* amorphous Si₃N₄ surface terminated with 4.3 NH₂ and 4.3 NH per nm², etch step (*N)SiF3 + HF(g) → *NH + SiF4(g) (HF breaking the last Si-N back bond; once the site has reacted with 2 HF), at the Si atom initially coordinated to three F at 1.58, 1.58 and 1.58 Å and one N at 1.67 Å, breaking the 1.67 Å bond, 1.16 nm² supercell: transition-state theory on HSE06-D3(BJ)//r2SCAN+rVV10 (remark: r2SCAN+rVV10 missed its lab check on barriers; a higher saddle may lie on the way; its edge-sharing tetrahedra may be unusually reactive; one patch of a glass that a learned potential made; one site of one small amorphous model; the surface is metastable, as it has a lower form) log10 of the rate of crossing the barrier in s⁻¹ (from the gas at 1 Torr, per free site, 250 °C) -3.8, log10 of the rate of crossing the barrier in s⁻¹ (from the gas at 1 Torr, per free site, 600 °C) -1.3, log10 of the rate constant of crossing the barrier in s⁻¹ (from the adsorbed state, 25 °C) -10.8, log10 of the rate constant of crossing the barrier in s⁻¹ (from the adsorbed state, 250 °C) -0.7, log10 of the rate constant of crossing the barrier in s⁻¹ (from the adsorbed state, 600 °C) 4.6
* a-SiO₂ (1.4 free OH nm⁻²), etch step (*O)SiF3 + H2O(g) → *OH + SiF3(OH)(g) (H2O breaking the last Si-O back bond; once the site has reacted with 2 HF), at the Si atom initially coordinated to three F at 1.56, 1.57 and 1.58 Å and one O at 1.59 Å, breaking the 1.59 Å bond, 1.45 nm² supercell: transition-state theory on r2SCAN+rVV10 (remark: this method missed its lab check on barriers; a higher saddle may lie on the way; one patch of a glass that a learned potential made; one site of one small amorphous model; the surface is metastable, as it has a lower form) log10 of the rate of crossing the barrier in s⁻¹ (from the gas at 1 Torr, per free site, 25 °C) -4.2, log10 of the rate of crossing the barrier in s⁻¹ (from the gas at 1 Torr, per free site, 250 °C) -1.8, log10 of the rate of crossing the barrier in s⁻¹ (from the gas at 1 Torr, per free site, 600 °C) -0.4, log10 of the rate constant of crossing the barrier in s⁻¹ (from the adsorbed state, 25 °C) -2.0, log10 of the rate constant of crossing the barrier in s⁻¹ (from the adsorbed state, 250 °C) 4.3, log10 of the rate constant of crossing the barrier in s⁻¹ (from the adsorbed state, 600 °C) 7.7
* SnF₄ (001), ligand transfer F* + BCl3 → Cl* + BFCl2, which hands Cl to a top Sn atom (originally bonded to 6 F; already with 1 Cl in place of as many F), 1.65 nm² surface cell: transition-state theory on r2SCAN+rVV10 (remark: this method missed its lab check on barriers; the products lie above the transition state) log10 of the rate of crossing the barrier in s⁻¹ (from the gas at 1 Torr, per free site, 150 °C) -6.2, log10 of the rate of crossing the barrier in s⁻¹ (from the gas at 1 Torr, per free site, 250 °C) -4.9, log10 of the rate of crossing the barrier in s⁻¹ (from the gas at 1 Torr, per free site, 350 °C) -4.0, log10 of the rate constant of crossing the barrier in s⁻¹ (from the adsorbed state, 150 °C) 1.6, log10 of the rate constant of crossing the barrier in s⁻¹ (from the adsorbed state, 250 °C) 3.4, log10 of the rate constant of crossing the barrier in s⁻¹ (from the adsorbed state, 350 °C) 4.6
* (2×1)-reconstructed Ge(100) surface with each dimer atom capped by a single F, etch step (*Ge)2(*GeF)GeF + NH3(g) → (*Ge)2(*GeF)Ge(NH2) + HF(g) (NH3 replacing F), 1.28 nm² surface cell: transition-state theory on HSE06-D3(BJ)//r2SCAN+rVV10 with a ωB97M-V cluster correction (remark: r2SCAN+rVV10 missed its lab check on barriers; a lower path may exist; the products lie above the transition state) log10 of the rate of crossing the barrier in s⁻¹ (from the gas at 1 Torr, per free site, 600 °C) 3.9, log10 of the rate constant of crossing the barrier in s⁻¹ (from the adsorbed state, 25 °C) 7.8, log10 of the rate constant of crossing the barrier in s⁻¹ (from the adsorbed state, 250 °C) 9.7, log10 of the rate constant of crossing the barrier in s⁻¹ (from the adsorbed state, 600 °C) 10.7
* otherwise H-terminated 3C-SiC(001)-(2×1) surface, reaction C2H4(g) → C2H4* (addition to dangling bonds; one C atom bonds to the bare site) at a bare Si atom, H on an adjacent Si, 1.52 nm² surface cell: transition-state theory on HSE06-D3(BJ)//r2SCAN+rVV10 (remark: r2SCAN+rVV10 missed its lab check on barriers) log10 of the rate of crossing the barrier in s⁻¹ (from the gas at 1 Torr, per free site, 1100 °C) 3.4, log10 of the rate of crossing the barrier in s⁻¹ (from the gas at 1 Torr, per free site, 1350 °C) 3.5, log10 of the rate of crossing the barrier in s⁻¹ (from the gas at 1 Torr, per free site, 1600 °C) 3.5
* (2×1)-reconstructed Si(100) surface with each dimer atom capped by a single Br, etch step (*Si)2SiBr2 + HCl(g) → (*Si)SiBr2Cl + *SiH (HCl breaking the Si-Si back bond; once the site has reacted with 1 Br2), 1.18 nm² surface cell: transition-state theory on rev-vdW-DF2//r2SCAN+rVV10 (remark: r2SCAN+rVV10 missed its lab check on barriers; a barrierless path may exist; a lower path may exist; includes the strain of a crowded layer; one ligand starts as a bridge to another atom) log10 of the rate of crossing the barrier in s⁻¹ (from the gas at 1 Torr, per free site, 25 °C) -25.7, log10 of the rate of crossing the barrier in s⁻¹ (from the gas at 1 Torr, per free site, 250 °C) -13.8, log10 of the rate of crossing the barrier in s⁻¹ (from the gas at 1 Torr, per free site, 600 °C) -7.2, log10 of the rate constant of crossing the barrier in s⁻¹ (from the adsorbed state, 25 °C) -19.7, log10 of the rate constant of crossing the barrier in s⁻¹ (from the adsorbed state, 250 °C) -6.4
* GaN(0001) with θ(OH) = 0.75 and θ(H₂O) = 0.25 per top-layer Ga atom, reaction O-H* + TiCl4 → O-TiCl3* + HCl (first ligand exchange), 1.05 nm² surface cell: transition-state theory on r2SCAN+rVV10 (remark: this method missed its lab check on barriers; a higher saddle may lie on the way; other bonds change too; the polar slab has an unscreened field; the saddle may be that of another motion) log10 of the rate of crossing the barrier in s⁻¹ (from the gas at 1 Torr, per free site, 300 °C) 1.4, log10 of the rate of crossing the barrier in s⁻¹ (from the gas at 1 Torr, per free site, 400 °C) 1.4, log10 of the rate constant of crossing the barrier in s⁻¹ (from the adsorbed state, 100 °C) -4.8, log10 of the rate constant of crossing the barrier in s⁻¹ (from the adsorbed state, 200 °C) -0.8, log10 of the rate constant of crossing the barrier in s⁻¹ (from the adsorbed state, 300 °C) 1.7, log10 of the rate constant of crossing the barrier in s⁻¹ (from the adsorbed state, 400 °C) 3.6
* clean (110)-oriented GaAs surface, reaction AsH3(g) → AsH2* + H* (dissociative adsorption; AsH2 goes to the Ga atom and H to the Bi atom) at two bonded surface atoms (bare Ga and bare Bi), 1.35 nm² surface cell: transition-state theory on HSE06-D3(BJ)//r2SCAN+rVV10 (remark: r2SCAN+rVV10 missed its lab check on barriers) log10 of the rate of crossing the barrier in s⁻¹ (from the gas at 1 Torr, per free site, 400 °C) 0.3, log10 of the rate of crossing the barrier in s⁻¹ (from the gas at 1 Torr, per free site, 550 °C) 0.8, log10 of the rate of crossing the barrier in s⁻¹ (from the gas at 1 Torr, per free site, 700 °C) 1.1, log10 of the rate constant of crossing the barrier in s⁻¹ (from the adsorbed state, 400 °C) 4.9, log10 of the rate constant of crossing the barrier in s⁻¹ (from the adsorbed state, 550 °C) 6.4, log10 of the rate constant of crossing the barrier in s⁻¹ (from the adsorbed state, 700 °C) 7.4
* Si₀.₅Ge₀.₅(100) with Si–Ge dimers carrying OH on Si and H on Ge, on alternate sides of the row, etch step (*GeH)(*Si)2Si(OH) + HBr(g) → (*GeH)(*Si)SiBr(OH) + *SiH (HBr breaking the Si-Si back bond), site Si initially bonded to O (1.66 Å), Si (2.35 Å), Si (2.37 Å) and Ge (2.47 Å), 1.22 nm² cell: transition-state theory on HSE06-D3(BJ)//r2SCAN+rVV10 (remark: r2SCAN+rVV10 missed its lab check on barriers; a lower path may exist; one random arrangement of the alloy; other bonds change too) log10 of the rate of crossing the barrier in s⁻¹ (from the gas at 1 Torr, per free site, 25 °C) -14.2, log10 of the rate of crossing the barrier in s⁻¹ (from the gas at 1 Torr, per free site, 250 °C) -7.0, log10 of the rate of crossing the barrier in s⁻¹ (from the gas at 1 Torr, per free site, 600 °C) -3.0, log10 of the rate constant of crossing the barrier in s⁻¹ (from the adsorbed state, 25 °C) -12.0, log10 of the rate constant of crossing the barrier in s⁻¹ (from the adsorbed state, 250 °C) -1.4, log10 of the rate constant of crossing the barrier in s⁻¹ (from the adsorbed state, 600 °C) 4.2
* (101̄0) surface of fluorinated wurtzite-type ZnO, 11.9 F atoms/nm², ligand transfer F* + CH3COCl → Cl* + CH3COF, which hands Cl to a top Zn atom (originally bonded to 4 F and 1 O), 1.34 nm² surface cell: transition-state theory on ωB97M-V//r2SCAN+rVV10 (remark: r2SCAN+rVV10 missed its lab check on barriers; a higher saddle may lie on the way; the barrier may be largely the molecule's release from another site; the surface is metastable, as it has a lower form) log10 of the rate of crossing the barrier in s⁻¹ (from the gas at 1 Torr, per free site, 350 °C) 4.7
* otherwise clean InP(001)-2×4 with mixed dimers, reaction H2(g) + Cl* → H* + HCl(g) (exchange with a surface group; the molecule's H atom bonds to the surface group's Cl atom, and the rest of the molecule stays on the surface) at a surface In atom, a neighbouring P bears H, 2.77 nm² cell: transition-state theory on ωB97M-V//r2SCAN+rVV10 (remark: not checked against measurements) log10 of the rate of crossing the barrier in s⁻¹ (from the gas at 1 Torr, per free site, 400 °C) -7.2, log10 of the rate of crossing the barrier in s⁻¹ (from the gas at 1 Torr, per free site, 550 °C) -5.1, log10 of the rate of crossing the barrier in s⁻¹ (from the gas at 1 Torr, per free site, 700 °C) -3.7
* HfF₄ (100), ligand transfer F* + SiBr4 → Br* + SiFBr3, which hands Br to a top Hf atom (originally bonded to 6 F), 1.52 nm² surface cell: transition-state theory on RPBE//r2SCAN+rVV10 (remark: r2SCAN+rVV10 missed its lab check on barriers) log10 of the rate of crossing the barrier in s⁻¹ (from the gas at 1 Torr, per free site, 150 °C) -23.4, log10 of the rate of crossing the barrier in s⁻¹ (from the gas at 1 Torr, per free site, 250 °C) -19.0, log10 of the rate of crossing the barrier in s⁻¹ (from the gas at 1 Torr, per free site, 350 °C) -16.0
* m-WO₃(001), clean surface, etch step NF3(g) → F (on 1 W) + NF2 (on 1 O) (NF3 breaking its N-F bond), 1.08 nm² surface cell: transition-state theory on ωB97M-V//r2SCAN+rVV10 (remark: not checked against measurements) log10 of the rate of crossing the barrier in s⁻¹ (from the gas at 1 Torr, per free site, 25 °C) -14.6, log10 of the rate of crossing the barrier in s⁻¹ (from the gas at 1 Torr, per free site, 250 °C) -7.8, log10 of the rate of crossing the barrier in s⁻¹ (from the gas at 1 Torr, per free site, 600 °C) -4.0, log10 of the rate constant of crossing the barrier in s⁻¹ (from the adsorbed state, 25 °C) -10.1, log10 of the rate constant of crossing the barrier in s⁻¹ (from the adsorbed state, 250 °C) -0.4, log10 of the rate constant of crossing the barrier in s⁻¹ (from the adsorbed state, 600 °C) 4.7
* H-passivated Ge(001)-(2×1), reaction Si3H8(g) + H* → SiH3* + Si2H6(g) (exchange with a surface group; the two bonds swap partners) at a surface Sn atom next to Ge, 2.56 nm² surface cell: transition-state theory on r2SCAN+rVV10 (remark: not checked against measurements) log10 of the rate of crossing the barrier in s⁻¹ (from the gas at 1 Torr, per free site, 300 °C) -11.8, log10 of the rate of crossing the barrier in s⁻¹ (from the gas at 1 Torr, per free site, 400 °C) -9.9, log10 of the rate of crossing the barrier in s⁻¹ (from the gas at 1 Torr, per free site, 500 °C) -8.4, log10 of the rate constant of crossing the barrier in s⁻¹ (from the adsorbed state, 300 °C) -3.2, log10 of the rate constant of crossing the barrier in s⁻¹ (from the adsorbed state, 400 °C) -0.8, log10 of the rate constant of crossing the barrier in s⁻¹ (from the adsorbed state, 500 °C) 1.0
* hydroxylated m-HfO₂(1̄11) with 2.3 terminal and 2.3 bridging OH groups per nm², reaction O-H* + InMe3 → O-InMe2* + CH4 (first ligand exchange), 1.31 nm² surface cell: transition-state theory on rev-vdW-DF2//r2SCAN+rVV10 (remark: r2SCAN+rVV10 missed its lab check on barriers) log10 of the rate of crossing the barrier in s⁻¹ (from the gas at 1 Torr, per free site, 100 °C) 3.3, log10 of the rate of crossing the barrier in s⁻¹ (from the gas at 1 Torr, per free site, 200 °C) 2.3, log10 of the rate of crossing the barrier in s⁻¹ (from the gas at 1 Torr, per free site, 300 °C) 1.7, log10 of the rate of crossing the barrier in s⁻¹ (from the gas at 1 Torr, per free site, 400 °C) 1.3, log10 of the rate constant of crossing the barrier in s⁻¹ (from the adsorbed state, 100 °C) 5.6, log10 of the rate constant of crossing the barrier in s⁻¹ (from the adsorbed state, 200 °C) 7.2
* bare zinc-blende ZnS(110), etch step CH3Cl(g) → CH3 (on 1 S) + Cl (on 1 Zn) (CH3Cl breaking its C-Cl bond), 1.22 nm² cell: transition-state theory on HSE06-D3(BJ)//r2SCAN+rVV10 (remark: not checked against measurements) log10 of the rate of crossing the barrier in s⁻¹ (from the gas at 1 Torr, per free site, 25 °C) -7.7, log10 of the rate of crossing the barrier in s⁻¹ (from the gas at 1 Torr, per free site, 250 °C) -3.6, log10 of the rate of crossing the barrier in s⁻¹ (from the gas at 1 Torr, per free site, 600 °C) -1.2, log10 of the rate constant of crossing the barrier in s⁻¹ (from the adsorbed state, 25 °C) -6.6, log10 of the rate constant of crossing the barrier in s⁻¹ (from the adsorbed state, 250 °C) 1.4, log10 of the rate constant of crossing the barrier in s⁻¹ (from the adsorbed state, 600 °C) 5.6